DFT results

| formula | space group | case | method | remark | calculated VBM–CBM gap [eV] |
|---|---|---|---|---|---|
| MoLa6O12 | R-3 | - | evGW0@r2SCAN | - | 4.51 |
| MgCdPt4Ga2 | Cmmm | - | r2SCAN+rVV10 | - | 0.00 |
| PtS2Cl6 | P-1 | at 1 GPa | HSE06+D3(BJ) | - | 3.08 |
| GaAl4As2Sb3 | I-4m2 | - | DD-PBE0 | - | 1.34 |
| As2SO2 | P1 | P1 ordered phase, 56% dissimilar pairs | GW (G₀W₀@HSE06) | - | 4.81 |
| Pb3STe2 | P-3m1 | - | HISS | - | 1.08 |
| TaTiZr4N6 | Amm2 | under biaxial strain of -1% in the (100) plane | r2SCAN meta-GGA | - | 0.00 |
| Al4Cu2Ag | R-3m | pressurized to 2 GPa | DFT-LDA | - | 0.00 |
| Ni3Co4Pt | Pmm2 | - | HISS | - | 0.00 |
| PuSi | Fm-3m | - | r2SCAN meta-GGA | not the ground state | 0.00 |
| Ti4HfC5 | R-3m | uniaxial strain ∥ [11-20]: +3% | optB88-vdW | - | 0.00 |
| Zn2Cd3S2Te3 | Imm2 | - | PBEsol+SOC | - | 0.39 |